Computed values

Task: estimate the HSE06 result for BiGe₂NbO₆ (R3, No. 146).
Answer: theoretical band gap 2.62 eV